Computed values

* amorphous V3Si, melt-quenched: PBEsol (remark: a learned potential made the glass) shortest Si–Si distance 2.24 Å, shortest d(Si–V) 2.27 Å, shortest V–V distance 2.24 Å
* NiSi (space group Pnma), randomly placed Si vacancies, 3.1 per 100 lattice sites, or 6% of the Si sites: PBEsol (remark: a cell changed shape, which a film might not allow) shortest Si–Si distance 2.48 Å, minimum interatomic distance r_min for Si-Ni pairs 2.20 Å, shortest Ni–Ni distance 2.53 Å
* cubic Mo3Si (space group No. 223), randomly distributed Mo_Si substitutional defects, defect-to-lattice-site ratio 6.2:100, corresponding to 25% of the silicon positions: PBEsol shortest Si–Si distance 4.19 Å, minimum interatomic distance r_min for Si-Mo pairs 2.68 Å, shortest Mo–Mo distance 2.40 Å
* cubic CoSi (space group No. 198), randomly distributed Co_Si substitutional defects, 24% of Si sites or 12.0 defects per 100 total sites, initial magnetic moments parallel: PBEsol shortest Si–Si distance 2.63 Å, minimum interatomic distance r_min for Si-Co pairs 2.21 Å, shortest Co–Co distance 2.27 Å